When the Mo adatom on bcc Mo(321) (in a larger cell of 144 sites, ideal cut) is calculated with GGA-PBEsol (remark: the same calculation in r2SCAN missed its lab check), the barrier height for migration along the [-111] direction is 0.70 eV and the migration energy perpendicular to [-111] is 1.68 eV.

When the Al vacancy on the Al-terminated (001) surface of D0_22 Al3Nb (unreconstructed, termination with the lowest surface energy) is calculated with r2SCAN meta-GGA (remark: this method missed its lab check on pure metals' adatoms; uses lower magnetic states in which it wasn't relaxed; this ideal face wouldn't be stable in equilibrium), the diffusion barrier E_m is 0.42 eV.

When tungsten diffusion by exchange with a vacancy in Al1 Ni1 (Pm-3m, cubic) (substituting for Ni, as a complex with a vacant Ni site) is calculated with RPBE on r2SCAN geometries (remark: not checked against measurements; an upper bound; activation energies built on it missed their lab check), the E_m (3D) is 2.54 eV and the maximum saddle-point energy of the dopant-moving jumps, with the lowest dopant–vacancy pair as zero is 2.58 eV.

When migration of the calcium interstitial in monoclinic HfO2 (path: the lowest for long-range travel within one plane, charge +2) is calculated with r2SCAN meta-GGA (remark: not checked against measurements), the migration barrier E_m is 2.34 eV.

We ran GGA-PBEsol on migration of the sulfur interstitial in α-quartz SiO2 (P3221, trigonal) (path: the lowest for long-range travel along one line, charge 0) (remark: not checked against measurements) and found that its migration barrier E_m is 0.77 eV.

When the Au vacancy on Al-terminated P21/m AuAl(001) (ideal cut, lowest-energy termination, cell with β = 92°) is calculated with RPBE (remark: the same calculation in r2SCAN missed its lab check on pure metals' adatoms; its lowest form is Au vacancy plus Al on Au's site plus Au on Al's site; a lower path may exist; may depend on the cell's size; may not be converged with the cell's size; this ideal face wouldn't be stable in equilibrium), the migration energy perpendicular to [010] is 1.03 eV and the transition-state energy relative to the unreconstructed defect for migration perpendicular to [010] is 0.34 eV.

When Fe migration by the vacancy mechanism in CuAl2 (I4/mcm) (on Al's site, paired with a vacancy of Al) is calculated with RPBE on r2SCAN geometries (remark: not checked against measurements; an upper bound; a lower path may be missing; activation energies built on it missed their lab check), the migration barrier within the (110) plane is 0.74 eV, the upper bound on the barrier to 3D long-range migration, E_m is 0.95 eV and the maximum saddle-point energy of the dopant-moving jumps, with the lowest dopant–vacancy pair as zero is 0.68 eV.

When tungsten diffusion by exchange with a vacancy in Zr (P63/mmc, hexagonal) (substituting for Zr, as a complex with a vacant Zr site) is calculated with RPBE on r2SCAN geometries (remark: not checked against measurements), the migration barrier within the (001) plane is 0.81 eV, the upper bound on the barrier to 3D long-range migration, E_m is 0.97 eV, the maximum saddle-point energy of the dopant-moving jumps, with the lowest dopant–vacancy pair as zero is 0.81 eV and the solute–vacancy binding enthalpy at 0 K (positive when the pair is bound) is 0.17 eV.